Simulation summary

compound & symmetry & case & functional & remark & result \\
\hline
SnGe4O9 & C2 & neutral Cu interstitial, 28-atom cell & mBJ & - & net μ_spin per cell 1 μ_B; maximum spin magnetic moment on a single atom 0.185 μ_B \\
monoclinic Co5 Pt2 (100) & C2/m & 8.0 Å film & PBEsol+DMFT & - & calculated electronic band gap 0.0 eV \\
tetragonal Al5 Ca1 Rh1 & P4/mmm & - & DFT-PBEsol & - & N(E) within ~0.4 eV of E_F 0.355 states/eV per atom \\
monoclinic Nb1 S8 Sn3 & P2/m & - & mTASK & - & N(E) within ~0.4 eV of E_F 0.162 states/eV per atom \\
orthorhombic Sc1 Ti3 (001) & Pmmn & 20.9 Å film & GAM & doubtful: it includes the strain energy of another functional's geometry & surface formation energy 2.1 J/m² \\
Y2AgSn & P4/mmm & - & DFT (r2SCAN) & - & formation enthalpy -0.6 eV/atom \\
orthorhombic Mg1 O4 Sn1 Zn1 & Imma & neutral Mg antisite on the Sn site, 28-atom cell & DFT (LDA) & doubtful: the moment doesn't fit the electron count, so bands are partly filled on this k-mesh & net μ_spin per cell 0.983 μ_B; maximum spin magnetic moment on a single atom 0.141 μ_B \\
monoclinic In1 Pt2 Sr2 & C2/c & - & vdW-DF2 & - & calculated electronic band gap 0.0 eV \\
corundum-type Ti2O3 & R-3c & Y atom occupying a Ti lattice site, 1 in 16 & hybrid DFT (HSE06) & doubtful: a missing or small moment may come from starting with too little spin, or none & N(E) within ~0.4 eV of E_F 0.083 states/eV per atom \\
trigonal C2 Ga2 Ta1 Ti3 & P3m1 & Cl atom occupying a C lattice site (next to 6 Ti), 1 in 8 & AM05 & - & N(E) within ~0.4 eV of E_F 0.395 states/eV per atom \\
monoclinic S2 Se2 Sn1 W1 & Cm & sheet, 3 layers & rVV10 & doubtful & work function Φ 5.7 eV \\
CsCl-type PdAl & - & Na atom occupying a Pd lattice site, 1 in 16 & DFT-PBEsol & - & N(E) within ~0.4 eV of E_F 0.332 states/eV per atom \\
Sc2Cu2Bi & P4/mbm & (101) surface, 10.0 Å film & r²SCAN+SOC & - & work function Φ 3.3 eV \\
Mg1 O6 Si2 Sn1 & - & sheet & revTPSS & doubtful & EA 0.7 eV \\
Ta2NbVN4 & P-6m2 & (11-20) surface, 5.8 Å film & DFT-PBEsol & - & net magnetic moment μ 0.0 μB/atom \\
Sr2Ag6In & P-3m1 & - & DFT (r2SCAN) & - & formation enthalpy -0.2 eV/atom \\
hexagonal Ga6 Ti1 & P63/mmc & Nb atom occupying a Ti lattice site, 1 in 6 & DFT (r2SCAN) & - & unit cell dimension a 5.559 Å; lattice parameter c 8.890 Å; average nearest-neighbor distance at the 12-coordinate dopant site 2.786 Å; ΔV/V (per-atom volumes) 0.321 % \\
MgCdTe2 & Pmc21 & - & DFT (r2SCAN) & - & calculated maximum bandgap in the neighbourhood of the Fermi energy 2.063 eV; calculated energy of the lowest unoccupied state relative to the highest occupied state 2.063 eV \\
rhombohedral Cs1 F6 Re1 & R-3 & Cl atom occupying a F lattice site, 1 in 18 & DFT-PBEsol & - & unit cell dimension a 8.144 Å; lattice parameter c 8.241 Å; average nearest-neighbor distance at the doped site 2.289 Å; ΔV/V (per-atom volumes) 5.350 % \\
monoclinic Cd1 Ga2 O6 Sn1 (001) & C2/c & 5.5 Å film & DFT (LDA) & - & EA 5.2 eV \\
monoclinic Cd1 Mg2 O5 Zn2 & C2 & - & DFT (LDA) & doubtful: it includes the strain energy of another functional's geometry & formation energy referenced to the I-4 phases of CdZn4O5 and CdMg4O5 -5.225 meV/atom \\
tetragonal B2 Cr1 W1 & I41md & - & hybrid DFT (HSE06) & - & N(E) within ~0.4 eV of E_F 0.311 states/eV per atom \\
tetragonal Ca2 P3 Rh7 Sc1 & I-4m2 & Ti atom occupying a Ca lattice site, 1 in 4 & MS-B86bl & doubtful: it includes the strain energy of another functional's geometry & energy of substitution 0.4 eV \\
monoclinic Cd1 S4 Se2 Zn5 & Pm & neutral Se antisite on the S site (site 3 of 4), 24-atom cell, from the pure elements & DFT-PBEsol & - & defect formation enthalpy ΔH_f 0.3 eV \\
Pd1 Pt1 Sc1 Zr1 & - & (110) film, about 9 Å thick, with Ni for the outermost Pd & N12 & - & N(E) within ~0.2 eV of E_F 0.856 states/eV per atom \\
CdZnSiO4 & Cm & - & DFT-PBEsol & - & calculated maximum bandgap in the neighbourhood of the Fermi energy 1.311 eV; calculated energy of the lowest unoccupied state relative to the highest occupied state 1.311 eV \\
monoclinic Al1 Cu2 In1 S4 & C2 & - & hybrid DFT (HSE06) & - & median optical transition energy E_med 7.047 eV \\
Ba2Cu2Cd2S5 & C2/m & (100) surface, 19.9 Å film & DFT (r2SCAN) & - & surface formation energy 0.5 J/m² \\
cubic Ba2 Mg1 Mo1 O6 & Fm-3m & Zn atom occupying a Mg lattice site, 1 in 4 & DFT (r2SCAN) & - & energy of substitution 3.1 eV \\
orthorhombic Cs1 H2 I1 & Pmmn & - & DFT-PBEsol & - & cell volume per atom 29 Å³/atom \\
rhombohedral O1 Zn1 & R3m & neutral vacancy on the O sublattice (site 1 of 3), 24-atom cell & DFT (r2SCAN) & - & avg. 1NN radial relaxation around the defect (+ outward, − inward) -0.167 Å; maximum host-atom displacement 0.256 Å \\
Cu2Ga2Se3Te & C2 & - & M06 & - & calculated maximum bandgap in the neighbourhood of the Fermi energy 1.870 eV; calculated energy of the lowest unoccupied state relative to the highest occupied state 1.870 eV \\